{"compound": "a 5-atom Pt cluster on bare β-Mo2N(001)", "system": "lowest form found, unreacted with the surface", "method": "RPBE", "remark": "the same calculation in r2SCAN+rVV10 missed its lab check; rests on an intact structure that is metastable against reacting with the surface; a cluster changed between flat and heaped in this method", "binding energy relative to separate adsorbed clusters of 3 and 2 atoms (positive if bound) [eV]": 1.88}
{"compound": "RuCp2 adsorbed on hydroxylated α-Al2O3(0001), with 15.3 bridging OH per nm²", "system": "molecular adsorption, coverage 0.73 nm⁻²", "method": "RPBE-D3//r2SCAN+rVV10", "remark": "not checked against measurements", "adsorption energy, negative when adsorption is favourable [eV]": -0.87}
{"compound": "the gas-phase dissociative ionization e⁻ + AlMeI2 → AlI2 + CH3⁺ + 2 e⁻", "method": "r2SCAN-D4//ωB97X-D3(BJ)", "remark": "not checked against measurements", "reaction threshold energy from thermochemistry at 0 K [eV]": 13.27}
{"compound": "pristine Ru(0001)", "system": "reaction TiCl4 → TiCl4* (between the inhibitors) at a full inhibitor layer of bis(dimethylamino)dimethylsilane (bound by SiMe2(NMe2)2 → SiC6H17N2* + ½ H2; 1.9 per nm²), A = 1.57 nm², P = 10 Pa", "method": "transition-state theory on r2SCAN+rVV10", "remark": "not checked against measurements; from a constrained structure, not a true saddle; other bonds change too; the inhibitors move aside, over an unknown barrier; the top may be a constrained point on the way into the layer; with estimated vibrations", "log10 of the reverse rate constant in s⁻¹ at 250 °C": 0.2}
{"compound": "initially unpassivated, dimerized silicon (100) in the buckled p(2×2) structure, after taking up 3.4 HCl per nm² by adsorption", "system": "periodic surface cell, 1.18 nm² in area", "method": "HSE06//r2SCAN+rVV10", "remark": "r2SCAN+rVV10 missed its lab check on level shifts", "valence band maximum of the slab relative to vacuum [eV]": -6.18, "LUMO level of the slab relative to vacuum [eV]": -4.37}
{"compound": "SnMg3", "space_group": "P63/mmc", "system": "crystal structure from r2SCAN", "method": "DFT-HSE06", "areal ballistic conductance for transport normal to the (0001) plane [×10¹⁵ S/m²]": 0.728, "areal ballistic conductance for transport normal to the (10-10) plane [×10¹⁵ S/m²]": 0.617, "areal ballistic conductance for transport normal to the (11-20) plane [×10¹⁵ S/m²]": 0.626, "areal ballistic conductance for transport normal to the (10-11) plane [×10¹⁵ S/m²]": 0.686}
{"compound": "phosphorus-doped oxide (PSG) with 1 P per 8 Si (Si32P4O74 cell)", "system": "one CO molecule, single-cell bottleneck in a ring containing 8 silicon and 8 oxygen atoms, center-to-nearest-atom distance 1.76 Å in the pristine glass, closest approach 2.41 Å between C and O", "method": "transition-state theory on r2SCAN+rVV10", "remark": "not checked against measurements; the glass is a bond-switching model; uncertain by an order of magnitude or more; a real film may be far more permeable", "log_10 of the 25 °C dilute-gas permeability through that cell, expressed in mol s⁻¹ m⁻¹ Pa⁻¹": -33.8, "log_10 of the 200 °C dilute-gas permeability through that cell, expressed in mol s⁻¹ m⁻¹ Pa⁻¹": -26.9, "log_10 of the 400 °C dilute-gas permeability through that cell, expressed in mol s⁻¹ m⁻¹ Pa⁻¹": -23.4, "log_10 of the 900 °C dilute-gas permeability through that cell, expressed in mol s⁻¹ m⁻¹ Pa⁻¹": -19.7}
{"compound": "the reaction SiFN(CH3)2* → N(CH3)2* + SiF* on Ni/Si-terminated NiSi(111)", "method": "harmonic transition-state theory on rev-vdW-DF2", "remark": "this method missed its lab check on barriers; the surface itself rearranges", "lg(k_fwd/s⁻¹) at 200 °C": 7.3, "lg(k_fwd/s⁻¹) at 300 °C": 8.4, "lg(k_fwd/s⁻¹) at 400 °C": 9.1}
{"compound": "Nb-doped Σ11 (113)[1-10] symmetric tilt grain boundary in bcc Mo", "system": "1 solute atom per 0.99 nm²", "method": "DFT-r2SCAN", "remark": "not checked against measurements", "solute segregation energy at the fracture surface, lowest-energy site of both surfaces, relative to a substitutional site in bulk Mo (negative means attraction to the surface) [eV]": -0.12}
{"compound": "gas-phase reaction TaBr5 + H2O → TaBr4(OH) + HBr", "method": "ωB97M(2)//PBE0-D3(BJ)", "remark": "not checked against measurements", "reaction enthalpy ΔHr at T = 298 K [kJ/mol]": -1.3}
{"compound": "amorphous phase of In-Ga-Zn-O with 4:1:1 cation stoichiometry", "system": "Ga atom (bonded to 5 O; 3.94 Å from the defect) at an O vacancy holding two H (charge +2; as one H on metal and a hydroxyl; the missing O was bonded to 2 In, 1 Ga and 1 Zn; nearest metals In at 1.6 Å, Ga at 2.4 Å, In at 2.5 Å, Zn at 2.8 Å and In at 3.7 Å)", "method": "HSE06 on r2SCAN geometries", "remark": "such values missed their lab check; a learned potential made the glass", "C_Q(⁷¹Ga) [MHz]": 12.7}
{"compound": "CHCOH/Cu(111) adsorption system", "method": "detailed balance with unit sticking on rev-vdW-DF2", "remark": "this method missed its lab check on binding energies", "log₁₀ of the desorption rate coefficient in s⁻¹ at 200 °C": -2.3, "log₁₀ of the desorption rate coefficient in s⁻¹ at 300 °C": 1.1, "log₁₀ of the desorption rate coefficient in s⁻¹ at 400 °C": 3.6}
{"compound": "Si dangling bond bonded to two C atoms and one N atom near the interface between nitrided SiO2 and 4H-SiC(11-20)", "system": "0.6 Å into the 4H-SiC from interface 2, total charge -1, reaction: Si-H → bare Si + H in a nearby bond", "method": "DFT-HSE06", "remark": "one path at one site in one model; the bonds that change differ from those named; this method missed its lab check", "energy of the transition state relative to the neutral passivated site alone and an electron at the conduction edge of 4H-SiC [eV]": 3.13, "energy of the final state relative to the neutral passivated site alone and an electron at the conduction edge of 4H-SiC [eV]": 2.86}
{"compound": "gaseous MoCl2(CO)⁻", "system": "quartet, anion of: carbonyldichloromolybdenum", "method": "ωB97X-D3(BJ)", "molybdenum–chlorine distance (centre to ligand) [angstrom]": 2.378, "Mo–C interatomic distance [angstrom]": 1.903, "angle subtended at Mo by C and Cl [deg]": 110, "angle Cl-Mo-Cl [deg]": 140}
{"compound": "initially bare Si0.5Ge0.5(100), with buckled dimers (p(2×2)), after adsorbing 3.3 F per nm²", "system": "periodic surface cell, 1.23 nm² in area", "method": "r2SCAN+rVV10", "remark": "one random arrangement of the alloy; this method missed its lab check on level shifts", "highest occupied energy level in the top half of the slab with respect to vacuum [eV]": -5.92, "LUMO energy of the top half of the slab with respect to the vacuum level [eV]": -5.37}
{"compound": "Al in place of Si at the (011) twin boundary in C54-phase TiSi2", "system": "solute coverage 0.88 nm⁻², axes a < b < c", "method": "r2SCAN + Landauer transport", "remark": "this method missed its lab check on pure metals' clean boundaries; the solute hardly binds there; the solute's site lies off the boundary plane; may not be converged", "additional specific resistance due to the solute [fΩ m²]": 0.015, "specific resistance (resistance × area) [fΩ m²]": 0.842, "electron reflection coefficient R (mean) [%]": 34.0, "areal Landauer conductance [×10¹⁵ S/m²]": 0.4038}
{"compound": "IGZO", "space_group": "P2/m", "system": "Ga-site vacancy next to a H interstitial defect (V_{Ga}–H_{i}), Ga and Zn ordered in rows, charge -1, spin 1/2, about C1 symmetry, nucleus: Zn with 4 O at 1.96 to 2.00 Å, 2.0 Å from the atom with the most spin", "method": "r2SCAN on HSE06 geometries", "remark": "this charge is never the stable one", "eQV_zz/h (⁶⁷Zn) [MHz]": 9.94, "Voronoi spin population of the atom [electrons]": 0.012}
{"compound": "gas-phase dissociative electron attachment e⁻ + EtCHO → CH3CHCHO + H⁻", "system": "parent molecule: propanal", "method": "r2SCAN-D4//ωB97X-D3(BJ)", "remark": "not checked against measurements", "reaction threshold energy from thermochemistry at 0 K [eV]": 2.85}
{"compound": "rutile titanium dioxide", "space_group": "P42/mnm", "system": "Mg-for-Ti substitution (Mg_{Ti}), defect charge of -2", "method": "DFT-r2SCAN", "remark": "such values missed their lab check", "initial-state O 1s core-level binding energy shift relative to the pristine crystal, averaged over 4 atoms at 2.0 Å from the defect center (lower value of 2 inequivalent site types at that distance) [eV]": -0.32, "initial-state O 1s core-level binding energy shift relative to the pristine crystal, averaged over 2 atoms at 2.0 Å from the defect center (higher value of 2 inequivalent site types at that distance) [eV]": -0.18, "O 1s core-electron binding energy shift ΔCEBE referenced to defect-free bulk (initial-state model, mean of 4 atoms at a distance of 3.5 Å from the defect centre) [eV]": 0.01}
{"compound": "substitutional defect Pb_Se in an unsupported 2H-WSe2 sheet one monolayer thick", "method": "rev-vdW-DF2", "stable defect charge q (EF = midgap) [e]": 0.00}
{"compound": "(-111)-oriented monoclinic HfO2 after surface hydroxylation (2.3 × 10¹⁴ terminal and 2.3 × 10¹⁴ bridging OH groups/cm²)", "system": "C atom (bonded to 2 H and 2 C; C-C 1.53 to 1.54 Å) of intact adsorbed BuPO3H2, coverage 0.76 × 10¹⁴ cm⁻²", "method": "r2SCAN on r2SCAN+rVV10 geometries", "remark": "at best metastable, as a reacted form is lower", "Bader charge on C in the ground state [e]": 0.03, "Bader charge on C in the core-hole state, including the charge of the hole [e]": -1.03, "Bader electron gain ΔN of the adsorbate in response to core ionization (overestimates the transferred charge)": 0.09}
{"compound": "indium gallium oxide (amorphous, 2 In per 1 Ga)", "system": "O atom (bonded to 3 Ga; to 1 In and 2 Ga without the defect; 3.23 Å from the defect) at interstitial H (charge +1; as a hydroxyl; nearest metals Ga at 2.3 Å, Ga at 2.5 Å, In at 2.7 Å, In at 3.1 Å and In at 3.3 Å)", "method": "DFT-r2SCAN", "remark": "such values missed their lab check; a learned potential made the glass; includes a lasting rearrangement of the glass", "¹⁷O QCC (C_Q) [MHz]": 5.49, "quadrupolar asymmetry parameter ηQ": 0.34}
{"compound": "an As dangling bond (backed by one As, one Ga and one In) near the interface of Al2O3 on As-terminated In0.5Ga0.5As(001)", "system": "1.3 Å into the In0.5Ga0.5As from interface 1, the upper As-terminated (001) face of In0.5Ga0.5As against Al2O3, total charge 0, reaction: As• + H2 → As-H + H", "method": "r2SCAN+rVV10", "remark": "one path at one site in one model; the released atom ends up bonded, not free; the reactants have a lower arrangement; not checked against measurements", "Ea,fwd [eV]": 0.98}
{"compound": "H_i in a-In-Zn-O (In:Zn = 5:1)", "system": "174-atom supercell, sample 3, EF at the CBM, referenced to ½H2", "method": "DFT-r2SCAN", "remark": "a learned potential made the glass; not checked against measurements; the trap may ionise in a larger cell; includes a lasting rearrangement of the glass", "energy of formation at the most favourable site as a hydroxyl group with two neighbouring trapped electrons (charge -1) [eV]": -0.57}
{"compound": "zinc oxide", "system": "Ru-for-Zn substitution (Ru_{Zn}), charge +1, spin 5/2, about C3v symmetry, nucleus: Ru with 4 O at 2.04 to 2.05 Å, part of the defect and with the most spin", "method": "PBEsol on HSE06 geometries", "Voronoi spin population of the atom [electrons]": 3.506}
{"compound": "the gas-phase ion-pair formation e⁻ + AuCl(C2H4) → AuCl⁻ + C2H4⁺ + e⁻", "method": "PBE0-D3(BJ)//ωB97X-D3(BJ)", "remark": "not checked against measurements", "reaction threshold energy from thermochemistry at 0 K [eV]": 10.27}
{"compound": "3 H added to a Ga vacancy near the interface of a-Al2O3 deposited on a-InGa3Zn2O8", "system": "d_int = 2.2 Å (in a-InGa3Zn2O8, from interface #1)", "method": "HISS", "remark": "one site in one model; includes a wider rearrangement of the stack; not checked against measurements", "passivation reaction energy referenced to H2 molecules, with the Fermi level at mid-gap of amorphous InGa3Zn2O8 (negative = exothermic) [eV]": -6.83}
{"compound": "aluminum antimonide", "space_group": "F-43m", "system": "(111) ISF, stretched by 3% perpendicular to the plane, with the work term for that constant stress included, periodic images 51 Å apart", "method": "DFT-r2SCAN", "remark": "not checked against measurements", "calculated BGN [eV]": 0.026, "ΔE_VBM (E_VBM minus that of the perfect crystal) [eV]": 0.021, "ΔEc relative to the perfect crystal (positive = higher in energy) [eV]": -0.005}
{"compound": "e + Te(CF3) → CF3+ + Te- + e (ion-pair production, gas phase)", "method": "B2GP-PLYP-D3(BJ)//ωB97X-D3(BJ)", "remark": "not checked against measurements", "reaction threshold energy from thermochemistry at 0 K [eV]": 9.30}
{"compound": "gas-phase reaction SiH3Me + NH3 → SiH2Me(NH2) + H2", "method": "CCSD(T)//PBE0-D3(BJ)", "reaction enthalpy ΔHr at T = 298 K [kJ/mol]": -37.6}
{"compound": "second transition state in the aqueous cleavage of the Ge-N bond of Ge(OH)3-NHGeH3 (a cluster model of germanium oxynitride) by HF with H3O⁺", "system": "3 further explicit waters, etchant at 1 mol/L, its parts already together, associative path; at this point: Ge-N breaks", "method": "ωB97M-V/SMD//B3LYP-D4", "Wiberg index of the scissile Ge–N bond to the leaving group": 0.08, "IAO atomic charge at the Ge centre [e]": 1.84, "leaving-nitrogen IAO charge [e]": -0.94}
{"compound": "amorphous phase of In-Ga-Zn-O with 1:2:1 cation stoichiometry", "system": "Zn atom (neighbours O at 1.92, 2.02, 2.05 and 2.43 Å; H at 1.70 Å; nearest metal Ga at 3.13 Å; 1.7 Å from the defect) at interstitial H (charge 0; as H on metal; nearest metals Zn at 1.7 Å, Ga at 2.5 Å, Ga at 2.8 Å, Ga at 2.9 Å and In at 2.9 Å)", "method": "DFT-r2SCAN", "remark": "a learned potential made the glass; the isotropic part lacks core polarization; this form is never the stable one in HSE06", "isotropic HFCC of ⁶⁷Zn [MHz]": 22.0, "zinc-67 principal hyperfine parameter A of smallest magnitude [MHz]": 9.4, "intermediate-magnitude ⁶⁷Zn A-tensor principal component [MHz]": 10.0, "principal ⁶⁷Zn hyperfine coupling constant of largest magnitude [MHz]": 46.7}